Simulation summary

r2SCAN ΔSCF on HSE06 geometries run on amorphous ZrO2 on amorphous Al2O3, O atom (bonded to 3 Al at 1.78 to 1.84 Å; 3.4 Å from the defect's centre; 4.6 Å into the amorphous Al2O3 from the other interface) at an O vacancy (charge +2; 5.2 Å into the amorphous Al2O3 from the interface) in a stack (remark: atoms' shifts narrowly missed their lab check; one small model of the interface; includes a wider rearrangement of the stack) finished: XPS binding-energy shift of O 1s from the same atom's defect-free value = 1.74 eV